At the optB86b-vdW on r2SCAN geometries level, Y migration by the vacancy mechanism in NbN (space group P-6m2) (on Nb's site, paired with a vacancy of Nb) (remark: not checked against measurements; activation energies built on it missed their lab check) shows an activation energy for migration within the (001) plane of 3.08 eV, an upper limit on the migration energy for diffusion in all three dimensions of 3.32 eV and a highest transition-state energy among the impurity hops, referenced to the ground-state impurity–vacancy complex of 1.62 eV.
At the DFT-r2SCAN level, Fe migration by the interstitial mechanism in monoclinic ZrO2 (space group P21/c) (path: the lowest for long-range travel within one plane, charge 0) (remark: not checked against measurements) shows a migration energy of 2.21 eV and a ΔV$_m$ (> 0 if the migration barrier rises under compression) of 6.7 Å³.
According to RPBE on r2SCAN geometries, vacancy-assisted Cu migration in orthorhombic zirconium disilicide (ZrSi$_2$) (space group Cmcm) (Zr-site substitution with a V_Zr partner, c < a < b setting) (remark: not checked against measurements; activation energies built on it missed their lab check) has an energy barrier for migration parallel to [100] of 3.07 eV, an upper-bound migration barrier for diffusion in the (010) plane of 3.37 eV, an upper limit on the migration energy for diffusion in all three dimensions of 5.06 eV and a highest transition-state energy among the impurity hops, referenced to the ground-state impurity–vacancy complex of 3.07 eV.
At the DFT-r2SCAN level, vacancy-assisted Cr migration in hexagonal zirconium (Zr) (space group P6$_3$/mmc) (Zr-site substitutional–vacancy pair, vacancy also on the Zr site) (remark: not checked against measurements) shows an activation energy for migration within the (001) plane of 0.81 eV, an upper limit on the migration energy for diffusion in all three dimensions of 0.85 eV, a highest transition-state energy among the impurity hops, referenced to the ground-state impurity–vacancy complex of 0.81 eV and an E$_b$(solute–vacancy), with E$_b$ > 0 for attraction of 0.04 eV.
At the DFT-PBEsol level, diffusion of the S$_{\mathrm{O}}$-V$_{\mathrm{O}}$ complex in α-quartz germanium dioxide (space group P3$_1$21) (path: the lowest for long-range travel along one line, charge +2) (remark: not checked against measurements) shows a migration energy of 2.73 eV.
According to RPBE on r2SCAN geometries, Na diffusing interstitially in hexagonal vanadium aluminum carbide (V$_2$AlC) (space group P6$_3$/mmc) (remark: not checked against measurements) has an activation energy for migration within the (001) plane of 0.22 eV, an upper limit on the migration energy for diffusion in all three dimensions of 5.70 eV and a formation energy of the highest transition state for Na migration, referenced to bulk Na of 6.33 eV.
At the RPBE level, diffusion of the O interstitial or interstitialcy along the (0001) twin boundary in WC-type TaN (remark: not checked against measurements) shows a migration activation energy E$_a$,m parallel to [11$\bar{2}$0] of 4.16 eV, a migration activation energy E$_a$,m parallel to [$\bar{1}$100] of 4.16 eV, a lowest activation energy for migration along the boundary minus that in the bulk of 0.39 eV and a migration barrier in the easiest direction minus the bulk's, plus the segregation energy of 0.50 eV.
According to DFT-PBEsol, adsorbed atomic Mo on the Si-terminated surface of (101)-oriented C11b MoSi$_2$ (unreconstructed surface, lowest-energy termination) (remark: the same calculation in r2SCAN missed its lab check on pure metals' adatoms; a lower path may exist; this ideal face wouldn't be stable in equilibrium) has an energy barrier to migration at right angles to [010] of 1.69 eV.